Computed values

With HSE06, we obtain for a freestanding sheet of PtAsF (+3% uniaxial strain in its plane, at right angles to a shortest lattice vector, other dimensions held) (remark: doubtful) an electron affinity of 4.08 eV.

In the lab, unstrained AlNb2C (MAX phase, P63/mmc) shows a band gap of 0 eV (a metal, no gap). Calculations on AlNb₂C MAX phase (P6₃/mmc, No. 194) (+2% biaxial strain in the (11-20) plane, other dimensions held) with PBE yield a computed band gap of 0.00 eV.